According to r2SCAN, Co-for-Al substitution at the coincidence-site-lattice interface of NiAl(110) with O-terminated α-quartz SiO₂(0001) (one impurity atom per 1.74 nm², near-coincidence match of 15:8 surface cells, in-plane rotation 30°, misfit accommodated by straining SiO₂ 2.9% and 0.8%) (remark: not checked against measurements; an idealized interface, with no sites tried inside the SiO2; the partner has distorted; the conductor would break within itself first; the fracture surfaces are metastable; the bare oxygen-rich face may have a lower form) has a free-surface segregation energy from a substitutional site in bulk NiAl (negative if bound) (solute on the NiAl fracture surface) of -0.60 eV.